With r2SCAN+U, with HSE06's ε∞, we obtain for O6 Ti1 V2 in C2/m a highest vibration at Γ, with the longitudinal shift of 1034 cm⁻¹ and a largest principal refractive index of 2.36. Calculations on La1 Ru2 Sn2 in P4/nmm with r2SCAN yield a net moment of 0.00 μB/atom. With a calculation of effective masses (r2SCAN on HSE06's structure, without spin-orbit coupling), we obtain for lithium gallium oxide in Cm a density-of-states mass of the electrons of 0.50 mₑ, a density-of-states mass of the holes of 3.16 mₑ, a mean hole mass of 2.55 mₑ, an electrons' least distance to the next band, among the states near their edge of 0.48 eV, an electron mass in the lightest direction of 0.37 mₑ and an electron mass in the heaviest direction of 1.10 mₑ. Calculations on Au3 Cu3 Ta2 Te8 in R3m (temperature: 900, bands: hse06, doping: 19) with r2SCAN's bands fitted to HSE06's (with spin-orbit coupling) yield a band gap of the bands used, in HSE06 with spin-orbit coupling, negative for an overlap of 1.54 eV.